compound, space group, method, result, measured
huntite-type HoGa3(BO3)4, -, DFT-r2SCAN, optical dielectric constant 3.32; frequency of the lowest Γ-point optical mode 36 cm⁻¹; highest Γ-point phonon frequency including LO–TO splitting 1443 cm⁻¹; average frequency of the IR-active modes 55 cm⁻¹, -
HgO (mercuric oxide), "C2/c, #15", DFT-r2SCAN, optical dielectric constant 5.74, -
Na3AsS3 (sodium thioarsenite), "P2_13, #198", DFT-r2SCAN, optical dielectric constant 4.15; frequency of the lowest Γ-point optical mode 68 cm⁻¹; highest Γ-point phonon frequency including LO–TO splitting 377 cm⁻¹; average frequency of the IR-active modes 124 cm⁻¹, -
cesium copper cadmium sulfide (CsCuCdS2), "I-4m2, #119", DFT-r2SCAN, optical dielectric constant 5.12, -
chalcopyrite cadmium silicon arsenide, -, DFT-r2SCAN, optical dielectric constant 11.32, electronic permittivity = 11.6 (in the basal plane)
zinc hafnium fluoride (ZnHfF6), "P2_1/c, #14", DFT-r2SCAN, optical dielectric constant 2.16; frequency of the lowest Γ-point optical mode 43 cm⁻¹; highest Γ-point phonon frequency including LO–TO splitting 657 cm⁻¹, -
lithium beryllium gallium sulfide (LiBe2GaS4), "I-42m, #121", DFT-r2SCAN, optical dielectric constant 4.89; frequency of the lowest Γ-point optical mode 170 cm⁻¹; highest Γ-point phonon frequency including LO–TO splitting 608 cm⁻¹; average frequency of the IR-active modes 324 cm⁻¹, -
Tl2CdSiTe4, "I-42m, #121", DFT-PBEsol, optical dielectric constant 13.97; frequency of the lowest Γ-point optical mode 25 cm⁻¹; highest Γ-point phonon frequency including LO–TO splitting 334 cm⁻¹; mean Born dynamical charge on Tl 2.56 e; greatest of the three principal refractive indices 3.75, -
rubidium vanadium molybdenum oxide (RbVMoO6), "Pnma, #62", DFT-r2SCAN, optical dielectric constant 3.54; lowest optical phonon frequency 39 cm⁻¹; highest Γ-point phonon frequency including LO–TO splitting 1040 cm⁻¹; greatest of the three principal refractive indices 2.04; largest principal component of the Born dynamical charge on molybdenum 7.55 e, -
MgBe2Cl6, C2/m, DFT-r2SCAN, optical dielectric constant 2.81, -
BaP2O5F2, "C2, #5", DFT (LDA), optical dielectric constant 2.71; frequency of the lowest Γ-point optical mode 32 cm⁻¹; highest Γ-point phonon frequency including LO–TO splitting 1315 cm⁻¹, -
GeS2 (germanium disulfide), "I-42d, #122", DFT-r2SCAN, optical dielectric constant 5.32; lowest optical phonon frequency 102 cm⁻¹; highest Γ-point phonon frequency including LO–TO splitting 420 cm⁻¹; greatest of the three principal refractive indices 2.34; mean Born dynamical charge on Ge 3.02 e, -